Simulation summary

compound, case, functional, remark, average angle between the molecular tails and the surface normal [°]
bare RuAl(110), "ordered monolayer of the amine C18H39N (R-NH2 → RNH2*, R = octadecyl), 3.19 molecules per nm², 2 per cell", rev-vdW-DF2, this kind of calculation missed its lab check; r2SCAN+rVV10's magnetism here may be an artefact; such tilts were far too large, 57
bare Ta(110), "ordered monolayer of the phosphonic acid C6H7O3P (R-PO(OH)2 → RPO3H* + ½ H2, R = phenyl), 4.35 molecules per nm², 2 per cell", rev-vdW-DF2, "this kind of calculation missed its lab check; such tilts were far too large; a ring has leant over, and binds through its carbons; a proton has passed between the heads, so the equation gives their average form", 71.5